Computed values

With r2SCAN, we obtain for orthorhombic Co6Pt3TaTi2 (Pmm2) a density of states within about 0.4 eV of the Fermi level of 0.777 states/eV per atom.